Computed values

Within transition-state theory on optB88-vdW//r2SCAN+rVV10 (no better than guessing on published processes), the initial uptake of bis(ethylcyclopentadienyl)ruthenium with no inhibitor on bare NiAl(110) versus methylated amorphous SiO2 (a model of SiOCH), with 2.8 Si-CH3 and 1.4 OH per nm² (precursor supplied at 10 Pa) (remark: r2SCAN+rVV10 missed its lab check on sticking probabilities; first steps on ideal surfaces, not a film's selectivity; one patch of a glass that a learned potential made; the slab may have a lower form; this approach missed its lab check on selectivity; uptake on NiAl(110) may be too high; uptake on SiOCH may be too high) is found to have a log10 of the uptake rate on NiAl(110) over that on SiOCH at 250 °C of 11.5 and a log10 of the uptake rate on NiAl(110) over that on SiOCH at 350 °C of 9.0.